Computed values

Within PBEsol on HSE06 geometries, Pd_Al in wurtzite AlN (P63mc) (charge -2, spin 1/2, about Cs symmetry, nucleus: Al with 4 N at 1.89 Å, 5.04 Å from the atom with the most spin) is found to have a quadrupole coupling eQVzz/h of ²⁷Al of 0.14 MHz and a net spin on the atom (in its Voronoi cell) of 0.005 electrons.
Within r²SCAN on HSE06 geometries, Zn_Al-H_i in α-Al2O3 (R-3c) (charge -1, spin 1/2, about C3 symmetry, nucleus: Al with 6 O at 1.86 to 1.98 Å, 2.79 Å from the atom with the most spin, mean of 6 alike) (remark: this charge is never the stable one) is found to have a quadrupole coupling eQVzz/h of ²⁷Al of -3.75 MHz and a net spin on the atom (in its Voronoi cell) of -0.001 electrons.